A La-for-Hf substitution next to a F-for-O substitution in o-hafnium(IV) oxide in Pca2_1 (charge +1, spin 1/2, on the O site with 3 Hf at a mean 2.10 Å, about C1 symmetry, nucleus: Hf with 7 O at 2.02 to 2.26 Å, 2.1 Å from the atom with the most spin) was studied in hybrid DFT (HSE06) (remark: a lower, rearranged state exists; the electron may be partly the host's own; the isotropic part lacks core polarization), where its smallest-magnitude principal value of the ¹⁷⁷Hf hyperfine tensor equals -23.7 MHz, its ¹⁷⁷Hf A-tensor eigenvalue of intermediate magnitude equals -25.4 MHz and its largest-magnitude principal value of the ¹⁷⁷Hf hyperfine tensor equals -27.1 MHz.